First-principles data

formula  symmetry  case  theory  remark  result
AlN  F4̄3m  -  G0W0 from r2SCAN  -  theoretical smallest direct gap from G0W0 with spin-orbit coupling 6.30 eV; theoretical difference between the direct and fundamental band gaps (G0W0+SOC) 0.95 eV
Mo2Se3S  P-6m2  (0001) surface  r2SCAN+rVV10  -  γ_surf 0.20 J m-2
Rb₃KTe₄  Pbam  -  r2SCAN+rVV10  -  volumetric mass density 4.40 g/cm³; ΔE vs. competing phases 27 meV/atom; cohesive energy per atom 2.68 eV/atom
OF2  Imm2  (011) surface  r2SCAN+rVV10  -  γ_surf 0.09 J m-2
Pt₅Hf₄SnS₂₀  C2/m  -  r2SCAN+rVV10  -  volumetric mass density 6.48 g/cm³; ΔE vs. competing phases 26 meV/atom; cohesive energy per atom 5.05 eV/atom
BeCr₂O₄  Fd3̄m  temperature: 300  Boltzmann equation in r2SCAN+U  without scattering by spins  average κ_lat (r2SCAN+U, 300 K) 50.1 W/(m·K); lattice thermal conductivity along the least conductive direction at 300 K (BTE, r2SCAN+U) 50.09 W/(m·K); κ_lat anisotropy ratio (max/min) at 300 K from BTE calculations using r2SCAN with a Hubbard U correction 1.00
Sc₅MoTcC₇  Amm2  -  PBEsol  -  B0 179 GPa
B2 IrAl  Pm-3m  -  r2SCAN  -  B0 252 GPa
Au₄Cd₃Zn  P4/mmm  -  r2SCAN  -  rigidity modulus 19 GPa; Young's modulus of elasticity 55 GPa
CsKGa2O4  Pbca  temperature: 300  Boltzmann equation in PET-MAD, on a structure that the potential relaxed and DFT didn't  -  orientationally averaged κph at T = 300 K from the BTE with MLIP force constants 1.10 W/(m·K); κL along the highest-κL direction (BTE, MLIP, 300 K) 1.27 W/(m·K); lattice thermal conductivity along the least conductive direction at 300 K (BTE, machine-learned potential) 0.99 W/(m·K); highest-to-lowest directional ratio of lattice thermal conductivity κl at 300 K obtained by solving the BTE with a machine learning potential (MLP) 1.29; Tr(κL)/3 of the isotope-pure crystal at 300 K from the phonon Boltzmann equation with an ML interatomic potential 1.10 W/(m·K); MLIP-BTE average phonon linewidth normalized by frequency at 300 K 5.64 %
Sc₂HfN₃  Immm  -  r2SCAN  -  volumetric mass density 7.53 g/cm³; ΔE vs. competing phases -3 meV/atom; cohesive energy per atom 6.96 eV/atom; density of states at the Fermi level 0.18 per eV per atom
Ca2CrVO6  P21/c  -  r2SCAN+U  -  maximum local magnetic moment 2.28 μB; magnetic polarization J 0.00 T; magnetic energy difference ΔE = E_other − EFM (lowest-energy other order) -34 meV per magnetic atom
Tl₅VO₅  P1  -  DD-r2SCANH with spin-orbit coupling  -  difference between the lowest direct and fundamental band gaps (E_dir − Eg) in DD-r2SCANH 0.17 eV
AlSi₂Se₆  I4̄2d  wavelength: 555, thickness: 200  r2SCAN+rVV10  -  colour coordinate b* -6; chroma 6; solar-weighted absorptance of a planar surface 80 %; luminous transmittance in daylight (200 nm film) 36 %; spectral bandwidth of optical hyperbolicity 0.00 eV; reflectance difference between polarizations at 555 nm 1 points
Si₅C₆  R3̄c  -  HSE06  -  theoretical VBM–CBM gap 3.58 eV
Dy6WO12  P21/c  -  r2SCAN  -  volumetric mass density 8.71 g/cm³; ΔE vs. competing phases 40 meV/atom